DFT results

1. In2SeS (P-6m2), +1% biaxial strain in the (0001) plane: r²SCAN+D3(BJ) strain along the (0001) plane normal -0.713 %
2. Ca2PbCl6 (P-31m), +1.5% biaxial strain in the (0001) plane: HSE06+D3 strain along the (0001) plane normal -1.550 %